First-principles data

A C atom (in CH3O2S; bonded to 3 H and S) of reacted MeSO3H (split into CH3O2S (on Ru) and OH (on Ru)) on Ru(0001) (clean surface) (surface coverage 0.99 nm⁻²) was studied in PBEsol ΔSCF on r2SCAN+rVV10 geometries (remark: its lab check passed, but had no case like this; other products may be lower), where its C 1s binding energy (referenced to the Fermi level, calibrated to one measured line) equals 285.17 eV.

Within PBEsol ΔSCF on r2SCAN+rVV10 geometries, a C atom (in C3H7Cl2Si; bonded to 2 H, C and Si) of reacted Si(nPr)Cl3 (split into C3H7Cl2Si (on O) and Cl (on Si)) on dried a-SiO2 with strained, exposed Si atoms and 1.4 free OH groups per nm² (surface coverage 0.69 nm⁻²) (remark: its lab check passed, but had no case like this; one small patch, and a learned potential made the glass; the surface is metastable, as it has a lower form; other products may be lower) is found to have a C 1s binding energy (referenced to the vacuum level of the adsorbate-free surface, calibrated to one measured line) of 290.17 eV.

A C atom (in a molecule with no bond to the surface; bonded to H and 2 O) of intact adsorbed HCOOH on Si(100)-(2×1) with one OH and one H coadsorbed on each dimer in a non-alternating arrangement along the row (surface coverage 0.85 nm⁻²) was studied in PBEsol ΔSCF on r2SCAN+rVV10 geometries (remark: at best metastable, as a reacted form is lower; less sure, as electrons probably drifted into a level that the hole pulls down; a charge-transfer final state, so the main line may lie higher), where its C 1s binding energy (referenced to the vacuum level of the adsorbate-free surface, calibrated to one measured line) equals 292.62 eV.

A C atom (in C14H17Ru; bonded to H, 2 C and Ru; one of 8 alike) of the adsorbed product of the step Ru(EtCp)2 → C14H17Ru* + H* (Ru(EtCp)2 dissociates at a C-H bond of an ethyl's CH3) on Ir(111) with a quarter monolayer of O adsorbed at fcc hollows in a (2×2) pattern (surface coverage 0.98 nm⁻²) was studied in RPBE ΔSCF on r2SCAN+rVV10 geometries (remark: its lab check passed, but had no case like this; the product may have lower forms; the hole is probably overscreened in this small cell; a charge-transfer final state, so the main line may lie higher), where its C 1s binding energy (referenced to the Fermi level, calibrated to one measured line) equals 284.19 eV.

A C atom (bonded to 3 H and C; C-C 1.53 Å) of intact adsorbed GaEt3 on Mo(110)-(2×1) with 0.5 ML of O in threefold hollow sites (surface coverage 0.89 nm⁻²) was studied in PBEsol ΔSCF on r2SCAN+rVV10 geometries (remark: its lab check passed, but had no case like this; at best metastable, as a reacted form is lower), where its C 1s binding energy (referenced to the Fermi level, calibrated to one measured line) equals 283.95 eV.

Within PBEsol ΔSCF on r2SCAN+rVV10 geometries, a C atom (in C5H7O2; bonded to O and 2 C; one of 2 alike) of reacted acetylacetone (enol) (split into C5H7O2 (on Hf) and H (on O)) on hydroxylated m-HfO2(-111) slab with 2.3 singly coordinated and 2.3 bridge-bonded OH groups per nm² of surface (surface coverage 0.76 nm⁻²) (remark: its lab check passed, but had no case like this; other products may be lower; less sure, as electrons probably drifted into a level that the hole pulls down) is found to have a C 1s binding energy (referenced to the vacuum level of the adsorbate-free surface, calibrated to one measured line) of 292.17 eV.